formula	space group	functional	result
Pd$_2$CoMn	Pmmm	revPBE	density of states within about 0.2 eV of the Fermi level 0.805 states/eV per atom; mean Fermi velocity 3.134 10⁵ m/s; spin polarisation near the Fermi level -62.53 %; largest spin moment on one atom 3.650 μB
HfLaKO$_4$	P4/nmm	DFT (PBEsol)	elastic constant C33 128.8 GPa; elastic constant C44 37.84 GPa; Poisson's ratio (Hill average) 0.298; longitudinal speed of sound in a polycrystal 4.877 km/s; transverse speed of sound in a polycrystal 2.614 km/s; elastic Debye temperature 348.6 K